First-principles data

SiO2 on biaxially strained Si0.75Ge0.25(001) (in-plane lattice constant of Si), Si dangling bond (backed by two Si and one Ge, a centre of the Pb family) near the interface, 0.9 Å into the Si0.75Ge0.25 from interface 1; r²SCAN (remark: one site in one model; shallow levels aren't counted); preferred charge state in the p-type limit (Fermi level at the Si0.75Ge0.25 VBM): 0.00 e; equilibrium charge state with EF at the conduction band edge of Si0.75Ge0.25: -1 e
a Si dangling bond (backed by one Ge, one O and one Si) with added S near the interface of HfO2/SiO2 on Si0.75Ge0.25(001) strained to Si, 0.6 Å into the Si0.75Ge0.25 from interface 1, the upper (001) face of Si0.75Ge0.25 against SiO2; r²SCAN (remark: one site in one model; shallow levels aren't counted; a lower structure may be missing); preferred charge state in the p-type limit (Fermi level at the Si0.75Ge0.25 VBM): 0.00 e; equilibrium charge state with EF at the conduction band edge of Si0.75Ge0.25: -1 e